Calculated properties

When MnNBr (Pmmn) is calculated with r2SCAN+rVV10, the heat of formation is -0.57 eV/atom. When BrClCu2 (P4/nmm, tetragonal) is calculated with r2SCAN+rVV10, the heat of formation is -0.42 eV/atom.